Simulation summary

According to r²SCAN, NaLuTe₂ in R3̄m, rhombohedral has a r2SCAN band gap before spin-orbit correction of 1.55 eV.
At the r²SCAN level, Rb₃AlF₆ in C2/m, monoclinic shows a splitting of the top two valence bands of 0.00 eV.
At the r²SCAN+rVV10 level, C₁₆H₁₄K₂N₆O₅ in C2, monoclinic shows an energy above the hull (EAH) of 212 meV atom⁻¹, a cohesive energy (E_coh) of 5.02 eV atom⁻¹ and a mass per unit volume of 1.68 g/cm^3.
At the r²SCAN level, SrAu₂Sn in P6₃/mmc, hexagonal shows a DOS(E_F) (with SOC) of 0.44 per eV per atom.
According to r²SCAN+rVV10, Rb₂ZnCl₄ in Pnma, orthorhombic has an enthalpy of formation of -2.0 eV atom⁻¹.
At the HSE level, C₉H₂₄Cl₂N₂O in P1̄, triclinic shows a theoretical energy gap of 6.9 eV.
At the r²SCAN+rVV10 level, the 121Sb Mössbauer spectrum of Y₇SbP₅ in Cmcm, orthorhombic shows an isomeric shift of Sb referred to InSb of 1.51 mm/s, an e²qQ for Sb of 5.05 mm/s, a zz component of the Sb electric-field-gradient tensor in its principal axis system of -11.5 ×10²¹ V/m² and an EFG asymmetry parameter η at the Sb site of 0.77.
According to r²SCAN, CaZn2Al4 in Cmmm has a wavelength of the reflectance dip of 610 nm and a reflectivity at the dip wavelength of 70 %.
At the r²SCAN level, Ba₂Ag₃Zn₄Al in P4̄m2, tetragonal shows a DOS at E_F of 0.51 per eV per atom.
At the r²SCAN level, V₅W₄Fe in P4/mmm, tetragonal shows an avg. Bader charge (V) of 0.75 e, an avg. Bader charge (W) of -0.75 e and an avg. Bader charge (Fe) of -0.72 e.
At the r²SCAN level, Sc₈P₃Te₄S in R3̄m, rhombohedral shows a number of electrons in occupied 5p states per Te atom of 4.7, an occupied Te 5p band center relative to the Fermi level of -3.86 eV, a number of electrons in occupied 3p states per S atom of 4.8 and an occupied S 3p band center relative to the Fermi level of -5.40 eV.
At the r²SCAN level, Na₂MgHfS₄ in P2/m, monoclinic shows a mean Bader basin volume V_Bader of Na of 9.0 Å3, a mean Bader basin volume V_Bader of Mg of 5.7 Å3, a mean Bader basin volume V_Bader of Hf of 12.2 Å3 and a mean Bader basin volume V_Bader of S of 30.9 Å3.
At the r²SCAN level, CaCu2Al5 in Immm shows a reflectance at a wavelength of 450 nm of 67 %, a reflectance at a wavelength of 550 nm of 64 %, a reflectance at a wavelength of 633 nm of 58 % and a reflectance at a wavelength of 650 nm of 58 %.
At the r²SCAN level, SrCaCu in Cmcm, orthorhombic shows a zz component of the Sr electric-field-gradient tensor in its principal axis system of -1.34 ×10²¹ V/m², an EFG asymmetry parameter η at the Sr site of 0.60, a magnitude of the Sr quadrupole coupling constant of 9.89 MHz, a Sr NQR frequency ν_NQR (highest line) of 1.60 MHz, a zz component of the Ca electric-field-gradient tensor in its principal axis system of 1.60 ×10²¹ V/m² and an EFG asymmetry parameter η at the Ca site of 0.84.
At the r²SCAN level, Y2CoGa4Ge2 in I4/mmm shows a 400–700 nm absorption cross section per volume of a sphere in water in the small-particle limit of 10 μm²/μm³ and a 700–1350 nm absorption cross section per volume of a sphere in water in the small-particle limit of 4.7 μm²/μm³.
According to HSE, RbFeHfS3 in P-1 has a theoretical min. direct gap of 0.90 eV and a theoretical fundamental gap including spin–orbit effects of 0.89 eV.